Calculated properties

Formula, Space group, System, Method, Remark, Result
wurtzite AlN, P63mc, "interstitial O, net spin 1 μB at charge -1 and 0 μB at charge -2, in a metastable form at charge -2", r²SCAN, one charge is never the lowest (negative U), total mass-weighted distortion ΔQ (-1/-2) 3.33 amu^½ Å; maximum ionic displacement between the -1 and -2 charge states 0.62 Å
Si on Hf's site near the interface of monoclinic HfO2(001) on amorphous SiO2, -, "interface 2 + 0.4 Å into m-HfO₂, 7 oxygen neighbours", HSE06, one site in one model; includes a wider rearrangement of the stack; not converged with the cell's size; this method missed its lab check; includes rebonding, mass-weighted distortion ΔQ (0/-2) 16.3 amu^½ Å
α-quartz silicon(IV) oxide, -, "As–C defect pair (As_Si–C_O), M_tot = 0 μ_B at q = +1, M_tot = 1 μ_B at q = 0", HISS, it has rearranged away from the named sites; the same atoms are lower as another defect, total mass-weighted distortion ΔQ (+1/0) 2.57 amu^½ Å; maximum ionic displacement between the +1 and 0 charge states 0.29 Å
α-aluminium oxide, R3̄c, "In atom occupying an Al lattice site, M_tot = 1 μ_B at q = +1, M_tot = 0 μ_B at q = 0", HISS, -, total mass-weighted distortion ΔQ (+1/0) 1.77 amu^½ Å; maximum ionic displacement between the +1 and 0 charge states 0.15 Å
4H-carborundum, -, "Mg–vacancy defect pair (Mg_Si–V_Si), both defects at cubic (k) sites of the Si sublattice, net magnetic moment 1 μB when the charge is +1 and 0 μB when it is 0", r²SCAN, the spin is unsure; may be a broken-symmetry spin state; the same atoms are lower as another defect, total mass-weighted distortion ΔQ (+1/0) 0.74 amu^½ Å; maximum ionic displacement between the +1 and 0 charge states 0.09 Å
wurtzite GaN, P63mc, "As on N's site next to B on Ga's site, net spin 1 μB at charge +1 and 0 μB at charge 0", HSE06, -, total mass-weighted distortion ΔQ (+1/0) 1.25 amu^½ Å; maximum ionic displacement between the +1 and 0 charge states 0.14 Å
rutile germanium oxide, P4₂/mnm, "Hg atom occupying a Ge lattice site, M_tot = 0 μ_B at q = +2, M_tot = 1 μ_B at q = +1", HISS, -, total mass-weighted distortion ΔQ (+2/+1) 1.19 amu^½ Å; maximum ionic displacement between the +2 and +1 charge states 0.13 Å
beta-Si3N4, P63/m, "O on N's site next to a vacancy of N, on the N site with 3 Si neighbours at a mean 1.73 Å and the N site with 3 Si neighbours at a mean 1.74 Å, net spin 0 μB at charge +2 and 1 μB at charge +1, in a metastable form at charge +2", HSE06, one charge is never the lowest (negative U); the pair isn't bound at some charges, total mass-weighted distortion ΔQ (+2/+1) 3.45 amu^½ Å; maximum ionic displacement between the +2 and +1 charge states 0.45 Å